Crystal & Symmetry & System & Theory & Remark & Result \\
\hline
reaction Ta((CH3)3CN)(N(CH3)2)2N* + H* → Ta((CH3)3CN)(N(CH3)2)N* + HN(CH3)2* on N-terminated ε-TaN(10-11) & - & - & optB88-vdW//rev-vdW-DF2 & the same calculation in rev-vdW-DF2 missed its lab check & activation energy relative to the separately adsorbed reactants 1.90 eV \\
TiSi2 & Cmcm & C trapped at a vacancy of Si, the lowest of the inequivalent Si sites, C next to 2 Si and 2 Ti, including the vacancy's formation, C taken from diamond, removed Si referred to the pure element & PBEsol on rescaled r2SCAN geometries & not checked against measurements & E$_{sol}$ (no ZPE) 2.24 eV \\
(Li, Hf) co-doped layered hexagonal GaN with 12.5% Li and 25% Hf on the cation sites, layers held flat & - & 0 GPa, Ga$_{30}$Hf$_{12}$Li$_6$N$_{48}$ quasirandom supercell, single configuration & r2SCAN+rVV10 & - & unit-cell volume per cation site 23.52 Å³; ratio of lattice constants c/a 1.328 \\
fluorinated m-HfO$_2$(-111) at a coverage of 18.3 F atoms nm⁻² & - & Xe atom (bonded to 2 F) of intact adsorbed XeF2, adsorption density 0.76 nm⁻² & HSE06 ΔSCF on r2SCAN+rVV10 geometries & not checked against measurements; the surface is metastable, as it has a lower form; a bond of the surface opens; less sure, as electrons probably drifted into a level that the hole pulls down & XPS chemical shift of Xe 3d5/2 vs. Xe bonded to 2 F in XeF$_2$(g) 0.27 eV \\
α-quartz O$_2$Si & - & $\mathrm{Ga_{Si}}$–$\mathrm{Ga_{Si}}$ pair, charge -1, spin 1/2, about C1 symmetry, nucleus: O with 1 Si at 1.59 Å and 1 Ga at 1.78 Å, 2.84 Å from the atom with the most spin & PBEsol on HSE06 geometries & - & ¹⁷O A$_{iso}$ -3.69 MHz; anisotropic ¹⁷O hyperfine coupling constant b (A∥ = a + 2b) -10.7 MHz; e²qQ/h for ¹⁷O -4.28 MHz; site spin magnetisation (Voronoi-cell integration) 0.066 electrons \\
HfO2/SiO2 on Si(001) & - & Si dangling bond (backed by two Si and one O) with added SH (charge 0; at the Si/SiO2 interface at the channel's upper face; nearest its centre are S at 0.8 Å, H at 1.2 Å and Si at 1.5 Å) in a stack & PBEsol on HSE06 geometries & atoms' shifts narrowly missed their lab check; one small model of the interface & initial-state shift in the 2p binding energy of one silicon atom caused by the defect centered 1.5 Å away 0.40 eV; initial-state shift in the 2p binding energy of one silicon atom caused by the defect centered 2.6 Å away 0.02 eV; initial-state shift in the 1s binding energy of one oxygen atom caused by the defect centered 2.8 Å away 0.09 eV; initial-state shift in the 1s binding energy of one oxygen atom caused by the defect centered 2.9 Å away 0.17 eV; initial-state shift in the 1s binding energy of one oxygen atom caused by the defect centered 3.0 Å away -0.02 eV; initial-state shift in the 1s binding energy of one oxygen atom caused by the defect centered 3.2 Å away -0.03 eV \\
fluorinated α-Al2O3(0001), with 15.3 F per nm² & - & ligand transfer F* + AlCl(CH3)2 → CH3* + AlFCl(CH3), which hands CH3 to a top Al atom (originally bonded to 3 O and 3 F; already with 1 CH3 in place of as many F), 1.37 nm² cell & r2SCAN+rVV10 & not checked against measurements; a surface atom is also pulled from its site; other bonds change too & reaction energy from the separated reactants to the adsorbed products, before desorption 0.46 eV \\
wurtzite AlN & No. 186 & $\mathrm{Y_{Al}}$–$\mathrm{Zn_{Al}}$ pair, charge 0, spin 1/2, about Cs symmetry, nucleus: Al with 4 N at 1.85 to 1.89 Å, 1.87 Å from the atom with the most spin, mean of 2 alike & r2SCAN on HSE06 geometries & the isotropic part lacks core polarization & ²⁷Al Fermi contact coupling A$_{iso}$ -20.9 MHz; b(²⁷Al) = (A$_∥$ − A$_{iso}$)/2 0.40 MHz \\
reaction Ni(Me-amd)2* → Ni(Me-amd)* + Me-amd* on Al/Ni-terminated NiAl(110) precovered with 21.9 Ni per nm² & - & 1.64 nm² cell, Me-amd: N,N'-dimethylacetamidinate & RPBE//rev-vdW-DF2 & may include the slab's own magnetism; DFT didn't follow the whole path; it binds differently on the clean surface & TS energy shift, covered minus clean surface, gas-referenced -1.25 eV \\
gas-phase dissociation AlMe2(StBu) → AlMe(StBu) + CH3 & - & - & CCSD(T)//ωB97X-D3(BJ) & not checked against measurements & bond dissociation energy (BDE) at 0 K 3.49 eV \\
hydroxylated β-Ga$_2$O$_3$(010) (5.8 terminal + 5.8 bridging OH per nm²) with adsorbed Si$_2$Cl$_6$ & - & coverage 0.73 per nm², reacted: split into Si2Cl5 (on O) and Cl (on Ga), 1 Si-Cl bond opened & r2SCAN+rVV10 & not checked against measurements; other products may be lower & reactive adsorption energy E$_{ads}$ vs. gas-phase adsorbate (more negative = stronger binding) -2.07 eV \\
wurtzite GaN & P63mc & Fe on Ga's site next to Mg on Ga's site, charge -1, Cs symmetry, local vibrational mode: the highest of 3, in a phonon gap & r2SCAN meta-GGA & its lab check passed, but had no case like this & harmonic wavenumber shift Δν̃ of the ²⁶Mg-labelled defect relative to the ²⁴Mg defect -5.7 cm^-1 \\